{"compound": "beta-Si3N4", "space_group": "P63/m", "system": "B on Si's site next to C on N's site, charge -1, spin 1/2, on the N site with 3 Si at a mean 1.73 Å, about Cs symmetry, nucleus: Si with 4 N at 1.71 to 1.75 Å, 4.1 Å from the atom with the most spin, mean of 2 alike", "method": "DD-PBE0 on HSE06 geometries", "spin density integrated over the atom's Voronoi cell [electrons]": 0.002}
{"compound": "bixbyite In2O3", "space_group": "Ia-3", "system": "Si on In's site next to interstitial O, charge 0, spin 1/2, on the In site with 6 O at a mean 2.19 Å, about C1 symmetry, nucleus: Si with 4 O at 1.62 to 1.68 Å, part of the defect, 3.49 Å from the atom with the most spin", "method": "r²SCAN on HSE06 geometries", "remark": "this charge is never the stable one", "spin density integrated over the atom's Voronoi cell [electrons]": 0.007}
{"compound": "α-quartz silicon(IV) oxide", "system": "As substitutional on Si neighboring a Si vacancy, charge 0, spin 1/2, about C1 symmetry, nucleus: Si with 4 O at 1.61 to 1.62 Å, 3.12 Å from the atom with the most spin", "method": "HSE06", "spin density integrated over the atom's Voronoi cell [electrons]": 0.000}
{"compound": "4H-carborundum", "system": "F substitutional on C neighboring a Si vacancy, 4H polytype, charge -2, spin 1/2, on the hexagonal site of Si and the quasi-cubic site of C, about C1 symmetry, nucleus: F with 1 Si at 1.63 Å, part of the defect, 2.75 Å from the atom with the most spin", "method": "r²SCAN on HSE06 geometries", "spin density integrated over the atom's Voronoi cell [electrons]": 0.012}
{"compound": "elemental silicon", "system": "Nb at an interstitial site, charge 0, spin 1/2, about C3v symmetry, nucleus: Si with 4 Si at 2.35 to 2.48 Å and 1 Nb at 2.74 Å, 2.74 Å from the atom with the most spin, mean of 3 alike", "method": "r²SCAN on HSE06 geometries", "remark": "sensitive to the k-mesh", "spin density integrated over the atom's Voronoi cell [electrons]": 0.073}
{"compound": "zinc-blende InP", "space_group": "F-43m", "system": "vacancy of In next to a vacancy of P, charge -1, spin 1/2, about C3v symmetry, nucleus: In with 3 P at 2.53 to 2.54 Å, with the most spin, mean of 3 alike", "method": "PBEsol on HSE06 geometries", "remark": "this charge is never the stable one", "spin density integrated over the atom's Voronoi cell [electrons]": 0.187}
{"compound": "zinc-blende SiGe", "system": "B substitutional on Ge neighboring a Si vacancy, an ordered alloy, charge 0, spin 1/2, about Cs symmetry, nucleus: Ge with 3 Si at 2.41 to 2.48 Å, 3.69 Å from the atom with the most spin, mean of 2 alike", "method": "PBEsol on HSE06 geometries", "spin density integrated over the atom's Voronoi cell [electrons]": 0.048}
{"compound": "gallium monoarsenide", "system": "Ga vacancy, charge -2, spin 1/2, about C3v symmetry, nucleus: Ga with 4 As at 2.45 to 2.48 Å, 2.45 Å from the atom with the most spin, mean of 3 alike", "method": "PBEsol on HSE06 geometries", "remark": "sensitive to the k-mesh", "spin density integrated over the atom's Voronoi cell [electrons]": 0.016}
{"compound": "monoclinic HfO2", "space_group": "P21/c", "system": "La on Hf's site next to a vacancy of O, charge -2, spin 1/2, on the O site with 3 Hf at a mean 2.08 Å, about C1 symmetry, nucleus: Hf with 7 O at 2.05 to 2.24 Å, 3.53 Å from the atom with the most spin", "method": "r²SCAN on HSE06 geometries", "spin density integrated over the atom's Voronoi cell [electrons]": 0.007}
{"compound": "anatase titanium(IV) oxide", "system": "Cu substitutional on Ti, charge -2, spin 1/2, about C2v symmetry, nucleus: Ti with 6 O at 1.83 to 2.02 Å, 2.99 Å from the atom with the most spin, mean of 4 alike", "method": "DD-PBE0 on HSE06 geometries", "spin density integrated over the atom's Voronoi cell [electrons]": -0.001}
{"compound": "C", "space_group": "Fd-3m", "system": "As on C's site next to a vacancy of C, charge 0, spin 1/2, about C2h symmetry, nucleus: C with 4 C at 1.53 to 1.55 Å, 2.44 Å from the atom with the most spin, mean of 4 alike", "method": "r²SCAN on HSE06 geometries", "spin density integrated over the atom's Voronoi cell [electrons]": 0.014}
{"compound": "gallium monophosphide", "system": "Ga interstitial, charge +2, spin 1/2, about Td symmetry, nucleus: Ga with 4 P at 2.33 to 2.47 Å and 1 Ga at 2.87 Å, 2.87 Å from the atom with the most spin, mean of 6 alike", "method": "HSE06", "spin density integrated over the atom's Voronoi cell [electrons]": 0.017, "s-orbital spin population in the atom's PAW sphere [electrons]": 0.008, "atomic p spin population ρp (PAW sphere) [electrons]": 0.009, "d-orbital spin population in the atom's PAW sphere [electrons]": 0.002}
{"compound": "germanium", "system": "monovacancy neighboring F at an interstitial site, at the measured lattice, charge -2, spin 1/2, about C1 symmetry, nucleus: Ge with 4 Ge at 2.46 to 2.54 Å, 5.61 Å from the atom with the most spin", "method": "HSE06", "remark": "probably depends on the cell's size; sensitive to the k-mesh", "spin density integrated over the atom's Voronoi cell [electrons]": 0.063, "s-orbital spin population in the atom's PAW sphere [electrons]": 0.009, "atomic p spin population ρp (PAW sphere) [electrons]": 0.027, "d-orbital spin population in the atom's PAW sphere [electrons]": 0.001}
{"compound": "monoclinic hafnium zirconate", "space_group": "Pc, No. 7", "system": "La substitutional on Hf, polar orthorhombic phase, Hf and Zr in alternate (001) planes, charge +1, spin 1, about C1 symmetry, nucleus: Hf with 7 O at 2.02 to 2.25 Å, 7.2 Å from the atom with the most spin", "method": "r²SCAN on HSE06 geometries", "remark": "a lower, rearranged state exists; the defect's images may have set the spin's place", "spin density integrated over the atom's Voronoi cell [electrons]": -0.011}
{"compound": "sinoite (disilicon dinitride oxide)", "system": "C substitutional on N neighboring an O vacancy, charge +2, spin 1/2, about C1 symmetry, nucleus: Si with 1 O at 1.62 Å and 3 N at 1.71 to 1.74 Å, 4.46 Å from the atom with the most spin", "method": "r²SCAN on HSE06 geometries", "spin density integrated over the atom's Voronoi cell [electrons]": 0.004}
{"compound": "baddeleyite (zirconium(IV) oxide)", "system": "Fe substitutional on Zr, charge 0, spin 2, about C1 symmetry, nucleus: Zr with 7 O at 2.04 to 2.27 Å, 3.15 Å from the atom with the most spin", "method": "HSE06", "remark": "the ground state is unsure", "spin density integrated over the atom's Voronoi cell [electrons]": 0.002, "s-orbital spin population in the atom's PAW sphere [electrons]": 0.002}